PBE+D3 gives tetragonal BaSrO4 in P4/mmm, no. 123 (superlattice period 1 + 1) a mean electron mass of 0.56 m_e. RPBE predicts that trigonal MoWSSe3 in P3m1, no. 156 (superlattice period 1 + 1) has a mean electron mass of 0.55 m_e. PBE+D3(BJ) gives hexagonal WSeS in P-6m2, no. 187 (superlattice period 2 + 2) (remark: doubtful) a mean electron mass of 0.43 m_e. mBJ predicts that tetragonal PbTiO3 in P4mm, no. 99 (remark: doubtful) has a mean electron mass of 1.33 m_e. r²SCAN+D3(BJ) predicts that orthorhombic CsRbCu2S4 in Amm2, no. 38 (superlattice period 1 + 1) has a mean electron mass of 0.85 m_e. GGA-PBEsol predicts that orthorhombic Zn2Cd2S2TeSe in Fmm2, no. 42 (superlattice period 1 + 1) has a mean electron mass of 0.09 m_e. RPBE predicts that CuPt-ordered GaAlAs2 has a mean electron mass of 0.06 m_e. GGA-PBE gives trigonal YLuO3 in P-3m1, no. 164 (superlattice period 2 + 2) (remark: doubtful) a mean electron mass of 0.47 m_e. GGA-PBE gives tetragonal Ca2TeSe in P4/mmm, no. 123 (superlattice period 1 + 1) (remark: doubtful) a mean electron mass of 0.33 m_e. PBE+D3(BJ) gives WMoSe2S2 in P-6m2 (4 + 4 superlattice) a mean electron mass of 0.60 m_e. r²SCAN predicts that trigonal ZnPbHg2S2Te2 in P3m1, no. 156 (superlattice period 1 + 1) (remark: doubtful: the gap is so narrow that the bands may be inverted) has a mean electron mass of 0.07 m_e. LDA gives BaSrHfSnO6 in R-3m (2 + 2 superlattice) a mean electron mass of 0.36 m_e. r²SCAN gives monoclinic LaScAg2O4 in P2/c, no. 13 (superlattice period 2 + 2) a mean electron mass of 0.68 m_e. rSCAN predicts that monoclinic Mo4S4Se3Te in Pm, no. 6 has a mean electron mass of 0.63 m_e. GGA-PBE predicts that BaSrCa2N2Cl2 in R3m (1 + 1 superlattice) has a mean electron mass of 0.83 m_e. PW91 gives Y2TaNbO8 in P1 (1 + 1 superlattice) a mean electron mass of 1.78 m_e. r²SCAN+D3(BJ) predicts that Al2AsBi in P-4m2 has a mean electron mass of 0.08 m_e. r²SCAN gives tetragonal AgInSe2 a mean electron mass of 0.06 m_e. PBE+D3(BJ) predicts that monoclinic Sb4S2TeSeI4 in Pm, no. 6 (superlattice period 1 + 1) has a mean electron mass of 0.29 m_e. r²SCAN gives CaBrCl in P21212 (2 + 2 superlattice) a mean electron mass of 0.88 m_e. r²SCAN gives trigonal BaSrCd4As4 in P-3m1, no. 164 (superlattice period 1 + 1) a mean electron mass of 0.08 m_e. LDA gives rhombohedral InGa2AlO6 in R3, no. 146 a mean electron mass of 0.26 m_e. GGA-PBE gives BaSrMg4Bi4 in P-3m1 (1 + 1 superlattice) a mean electron mass of 0.03 m_e. GGA-PBEsol gives Sc4AlGaN6 in P4/mmm (1 + 1 superlattice) (remark: doubtful: the gap is so narrow that the bands may be inverted) a mean electron mass of 0.21 m_e.